Calculated properties

With DFT-HSE06, we obtain for the (010) facet of orthorhombic BeCd₂SeTe₂ (space group Imm2, orthorhombic) (8.5 Å slab) a CBM depth below vacuum of 3.49 eV.
With DFT-HSE06, we obtain for the (110) surface of Ta2S3 (space group P21/m) (5.7 Å film) (remark: doubtful: this k-mesh is coarse for a metal) a CBM depth below vacuum of 4.34 eV.
Calculations on a 2D form of rhombohedral Bi₂SSe₂ (space group R3m, rhombohedral) (1L nanosheet) with r2SCAN+D3(BJ) (remark: doubtful) yield a CBM depth below vacuum of 5.22 eV.
With HSE06@PBE, we obtain for the (11-20) surface of CdHgZnTe3 (space group P3m1) (4.5 Å film) a CBM depth below vacuum of 3.25 eV.
With WC, we obtain for the (112̄0) facet of trigonal Ga₃BN₂P₂ (space group P3m1, trigonal) (6.7 Å slab) a CBM depth below vacuum of 4.06 eV.
With DFT-r2SCAN, we obtain for the (11-20) surface of BaSrSbI (space group R3m) (4.9 Å film) a CBM depth below vacuum of 1.98 eV.
Calculations on the (112̄0) facet of rhombohedral LiCrSe₂ (space group R3̄m, rhombohedral) (11.0 Å slab) with DFT-r2SCAN yield a CBM depth below vacuum of 4.82 eV.
Calculations on the (11-20) surface of YLuO3 (space group R3c) (11.4 Å film) with DFT-PBEsol yield a CBM depth below vacuum of 2.34 eV.
With DFT (LDA), we obtain for the (112̄0) facet of rhombohedral MgCd₄Se₂Te₃ (space group R3m, rhombohedral) (4.5 Å slab) a CBM depth below vacuum of 3.47 eV.
Calculations on the (112̄0) facet of rhombohedral ZnGa₄As₄S (space group R3m, rhombohedral) (7.9 Å slab) with r2SCAN+D3(BJ)-ATM yield a CBM depth below vacuum of 3.88 eV.
Calculations on the (010) surface of AgZnGaS3 (space group Cm) (3.8 Å film) with DFT-r2SCAN yield a CBM depth below vacuum of 3.39 eV.
Calculations on a sheet of Sb6S4Te5 (space group Cm) (2 layers) with mBEEF (remark: doubtful) yield a CBM depth below vacuum of 4.52 eV.